Calculated properties

1. potassium hexabromoselenate (Fm-3m): HSE06@PBE theoretical energy gap 2.28 eV